Computed values

InAl3Pt4Ta4 (P-43m) was studied in r2SCAN, where its shear sound speed (polycrystalline) equals 2.603 km/s and its θ_D from the mean sound velocity equals 325.9 K. Bi2AlGaO6 (Pcc2) was studied in DSH (remark: doubtful: the k-points may have missed a band edge, or a crossing of bands), where its calculated band gap E_g equals 4.03 eV. Within HSE06, an antimony-on-bismuth substitution (SbBi) in Zr2BiNaO6 (R3) (1 in 4) is found to have a unit cell dimension a of 5.732 Å, a lattice parameter c of 14.43 Å, a mean distance between the dopant and its 6 nearest neighbours of 2.332 Å and a change in cell volume per atom of 0.401 %. Within PBEsol, a (100) film of TiZnBaSe4 (about 12 Å thick (on the ordered crystal's own axes)) is found to have an electron affinity of 4.15 eV. Sn4Pt4PdNi3 (Cm) was studied in PET-OMat-S (machine-learned potential), where its compression modulus equals 120 GPa. Within r2SCAN, VZr2Ta3Hf3 (R3) (remark: doubtful) is found to have an energy relative to the composition-weighted average of HfTaZr and HfTaV in their P3m1 forms of 7.355 meV per atom. Within PET-OMat-S (machine-learned potential), Sr substituting for Np in NpSi3 (P4/mmm) (1 in 8) is found to have a substitution energy of 2.15 eV. Zn substituting for Ga (site 3 of 5) in Ga7BAs4Sb4 (Amm2) (1 in 14) was studied in PBEsol, where its substitution energy equals 0.27 eV. A neutral titanium vacancy (VTi) in Ti3TaSr4O12 (Im-3m) (40-atom cell) was studied in HISS, where its DOS near E_F (about ±0.4 eV) equals 0.255 states/eV per atom. A neutral Na vacancy (site 1 of 2) in Na3LaCl6 (R-3) (30-atom cell, from the pure elements) was studied in r2SCAN+D3(BJ)-ATM, where its defect formation energy equals 5.77 eV. A neutral vanadium vacancy (Vac(V)) in Ni5V (Cmmm) (36-atom cell, Ni-rich) was studied in r2SCAN+rVV10 (remark: doubtful: it includes the strain energy of another functional's geometry), where its defect formation energy equals 2.17 eV. Ag2PtMg6 (P-3m1) was studied in SevenNet-l3i5 (machine-learned potential), where its compression modulus equals 56 GPa. Within r2SCAN+D3(BJ), manganese(II) fluorosulfate (MnS2O6F2) (P-3) (remark: doubtful) is found to have a hole effective mass (harmonic mean over directions) of 5.959 m₀. Within PBEsol, In4Cu4Se5S3 (Imm2) is found to have a formation energy of -0.44 eV atom⁻¹. Within HSE06, the (010) facet of Zn3MgSeTe3 (Cm) (10.7 Å film) is found to have a calculated band gap E_g of 2.72 eV. A magnesium-on-silver substitution (MgAg) in Cu6AgIr (P4/mmm) (1 in 4) was studied in LDA (remark: doubtful: it includes the strain energy of another functional's geometry), where its substitution energy equals -0.57 eV.